Calculated properties

When ordered Zn0.5Cd0.5At2 (P222_1, no. 17) is calculated with OFR2, the calculated min. direct gap is 1.980 eV.